Simulation summary

gas-phase dissociative electron attachment e⁻ + InMeBr → InBr⁻ + CH3 / PBE0-D3(BJ)//ωB97X-D3(BJ) (remark: not checked against measurements) / thermochemical onset at 0 K 0.05 eV
Fe⁻ formation from gaseous Fe(C₆H₆) by electron attachment with loss of neutral C₆H₆ / r2SCAN-D4//ωB97X-D3(BJ) (remark: not checked against measurements) / thermochemical onset at 0 K 0.75 eV
the gas-phase dissociative ionization e⁻ + GeMe3(OCH2CF3) → GeMe3 + OCH2CF3⁺ (rearranged) + 2 e⁻ / B2GP-PLYP-D3(BJ)//ωB97X-D3(BJ) (remark: not checked against measurements) / thermochemical onset at 0 K 12.04 eV
the gas-phase dissociative electron attachment e⁻ + BCl(OH) → B(OH) + Cl⁻ / r2SCAN-D4//ωB97X-D3(BJ) (remark: not checked against measurements) / thermochemical onset at 0 K -0.03 eV
the gas-phase ion-pair formation e⁻ + Cu(NEt2) → Cu⁻ + NEt2⁺ (rearranged) + e⁻ / B2GP-PLYP-D3(BJ)//ωB97X-D3(BJ) (remark: not checked against measurements) / thermochemical onset at 0 K 6.03 eV
gas-phase dissociative ionization e⁻ + BMe3(NH3) → BMe3⁺ + NH3 + 2 e⁻ / CCSD(T)//ωB97X-D3(BJ) (remark: not checked against measurements) / thermochemical onset at 0 K 10.52 eV
gas-phase dissociative ionization e⁻ + tBuOH → CH3C(CH2)(CH3)OH + H⁺ + 2 e⁻, parent molecule: tert-butanol / ωB97M-V//ωB97X-D3(BJ) / thermochemical onset at 0 K 17.80 eV
gas-phase DEA reaction MoOCl₃ + e⁻ → MoCl₃⁻ + O / ωB97M-V//ωB97X-D3(BJ) (remark: not checked against measurements; unsure, as CCSD(T) disagrees) / thermochemical onset at 0 K 3.29 eV
gas-phase dissociative ionization e⁻ + CH2=CMeCOOMe → CH3OC(O)CCH2 + CH3⁺ + 2 e⁻, parent molecule: methyl methacrylate / B2GP-PLYP-D3(BJ)//ωB97X-D3(BJ) (remark: this method's mean absolute error is over its lab check's limit) / thermochemical onset at 0 K 14.08 eV
gas-phase dissociative ionization e⁻ + SiMe3I → SiMe3⁺ + I + 2 e⁻ / PBE0-D3(BJ)//ωB97X-D3(BJ) (remark: not checked against measurements) / thermochemical onset at 0 K 9.73 eV
gas-phase dissociative ionization e⁻ + Ni(MeCp)(allyl) → Ni(allyl) + MeCp⁺ + 2 e⁻ / PBE0-D3(BJ)//ωB97X-D3(BJ) (remark: not checked against measurements; a ground state's spin is unsure) / thermochemical onset at 0 K 11.58 eV
gas-phase dissociative ionization e⁻ + (SiMe2OMe)2O → CH3Si(O)(CH3)OCH3⁺ (rearranged) + SiMe2(OMe) + 2 e⁻, parent molecule: 1,3-dimethoxytetramethyldisiloxane / B2GP-PLYP-D3(BJ)//ωB97X-D3(BJ) (remark: not checked against measurements) / thermochemical onset at 0 K 11.99 eV
gas-phase dissociative ionization e⁻ + SiF3(OMe) → SiF2(OMe)⁺ + F + 2 e⁻ / B2GP-PLYP-D3(BJ)//ωB97X-D3(BJ) (remark: not checked against measurements) / thermochemical onset at 0 K 14.79 eV
ionizing electron–MgI(NH₂) collision producing MgI + NH₂⁺ + 2e in the gas phase / r2SCAN-D4//ωB97X-D3(BJ) (remark: not checked against measurements) / thermochemical onset at 0 K 14.37 eV
gas-phase ion-pair formation e⁻ + InEtCl → InEt⁺ + Cl⁻ + e⁻ / PBE0-D3(BJ)//ωB97X-D3(BJ) (remark: not checked against measurements) / thermochemical onset at 0 K 6.28 eV
gas-phase dissociative electron attachment e⁻ + CoCp(OH2) → CoCp⁻ + H2O / r2SCAN-D4//ωB97X-D3(BJ) (remark: not checked against measurements; a structure keeps a stray imaginary mode) / thermochemical onset at 0 K -0.04 eV
dissociative electron attachment to gas-phase TaCl(OH) yielding Cl⁻ and Ta(OH) / B2GP-PLYP-D3(BJ)//ωB97X-D3(BJ) (remark: not checked against measurements; a ground state's spin is unsure; spin-contaminated) / thermochemical onset at 0 K 1.74 eV
the gas-phase dissociative ionization e⁻ + Me2C=CH2 → CH3C(CH2)2 + H⁺ + 2 e⁻, parent molecule: isobutene / B2GP-PLYP-D3(BJ)//ωB97X-D3(BJ) (remark: this method's mean absolute error is over its lab check's limit) / thermochemical onset at 0 K 17.29 eV
gas-phase dissociative electron attachment e⁻ + GaMeF2 → GaMeF⁻ + F / ωB97M-V//ωB97X-D3(BJ) (remark: not checked against measurements) / thermochemical onset at 0 K 3.80 eV
HOCO⁺ + OH⁻ channel in the electron-impact ion-pair dissociation of gas-phase CO(OH)₂, parent molecule: carbonic acid / r2SCAN-D4//ωB97X-D3(BJ) (remark: not checked against measurements) / thermochemical onset at 0 K 11.15 eV
gas-phase dissociative electron attachment e⁻ + AlMe2(OPh) → AlMe2 + OPh⁻ / ωB97M-V//ωB97X-D3(BJ) (remark: not checked against measurements) / thermochemical onset at 0 K 2.24 eV
gas-phase ion-pair formation e⁻ + Ru(allyl)I(CO)3 → Ru(allyl)I(CO)2⁻ + CO⁺ + e⁻ / B2GP-PLYP-D3(BJ)//ωB97X-D3(BJ) (remark: not checked against measurements) / thermochemical onset at 0 K 13.54 eV
gas-phase DEA reaction TiOI₂ + e⁻ → TiOI⁻ + I / r2SCAN-D4//ωB97X-D3(BJ) (remark: not checked against measurements) / thermochemical onset at 0 K 1.51 eV
dissociative attachment (e + GeH → Ge⁻ + H, gas phase) / r2SCAN-D4//ωB97X-D3(BJ) (remark: not checked against measurements) / thermochemical onset at 0 K 1.37 eV
gas-phase dissociative ionization e⁻ + GeMe3F → GeMe2F + CH3⁺ + 2 e⁻ / B2GP-PLYP-D3(BJ)//ωB97X-D3(BJ) (remark: not checked against measurements) / thermochemical onset at 0 K 13.21 eV
gas-phase DI process e⁻ + SiCl₂(NCO) → 2e⁻ + SiCl₂⁺ + NCO / B2GP-PLYP-D3(BJ)//ωB97X-D3(BJ) (remark: not checked against measurements) / thermochemical onset at 0 K 12.81 eV
the gas-phase dissociative electron attachment e⁻ + InCl3(AsH3) → InCl3⁻ + AsH3 / CCSD(T)//ωB97X-D3(BJ) (remark: not checked against measurements) / thermochemical onset at 0 K -1.84 eV
gas-phase dissociative ionization e⁻ + TeH(OSiMe3) → Te(OSiMe3) + H⁺ + 2 e⁻ / r2SCAN-D4//ωB97X-D3(BJ) (remark: not checked against measurements) / thermochemical onset at 0 K 16.14 eV
gas-phase dissociative ionization e⁻ + Si(O)MeCl → SiOCl⁺ + CH3 + 2 e⁻ / ωB97M-V//ωB97X-D3(BJ) (remark: not checked against measurements) / thermochemical onset at 0 K 12.97 eV
the gas-phase dissociative electron attachment e⁻ + ScBr2(NH2) → ScBr(NH2)⁻ + Br / r2SCAN-D4//ωB97X-D3(BJ) (remark: not checked against measurements) / thermochemical onset at 0 K 3.99 eV
the gas-phase dissociative electron attachment e⁻ + SiH2Br2 → SiHBr2 + H⁻ / PBE0-D3(BJ)//ωB97X-D3(BJ) (remark: not checked against measurements) / thermochemical onset at 0 K 3.00 eV
the gas-phase dissociative ionization e⁻ + CrI3 → CrI2⁺ (rearranged) + I + 2 e⁻ / ωB97M-V//ωB97X-D3(BJ) (remark: not checked against measurements; unsure, as CCSD(T) disagrees; includes a large, rough spin-orbit shift) / thermochemical onset at 0 K 10.22 eV